DFT results

r2SCAN run on amorphous InGaZnO4 (cooled at 3 K/ps), Ga atom (bonded to 4 O at 1.80 to 1.89 Å), defect-free, quenched sample 8 (remark: such values missed their lab check; a learned potential made the glass; the sign means little, as η is near 1) finished: ⁷¹Ga NMR quadrupolar coupling parameter C_Q = -14.6 MHz, electric-field-gradient (EFG) asymmetry η = 0.99
DD-PBE0 run on fluorine incorporated in place of oxygen in an amorphous In-Zn-O network (In-to-Zn ratio of 1 to 1), former O site (originally 3 × Zn at 1.93/1.95/2.18 Å, 1 × In at 2.05 Å) (remark: a learned potential made the glass; not checked against measurements; one site in one model; includes a lasting rearrangement of the glass) finished: E_CBM - E(+/−) = -2.12 eV
r2SCAN+rVV10 run on vacancy-compensated Sr-doped Pca2₁ ZrO2, Sr on 3.12% of cation sites and vacancies on 1.56% of O sites, (001) layer, +3% biaxial strain, one quasi-random Zr31SrO63 structure, lowest polarization-inversion path found with no constraint on the path, 32 formula units (remark: not checked against measurements; the path passes a structure below both polar states; its saddle is one of uniform reversal) finished: energy barrier for polarization reversal = 10.4 meV per formula unit
r2SCAN run on GaAs (F-43m) with C on 1.56% of the As sites (3.4×10²⁰ cm⁻³), periodic array of neutral dopants, at the undoped r2SCAN lattice (remark: not checked against measurements) finished: computed ΔE_g from dopant-induced strain only = 0.075 eV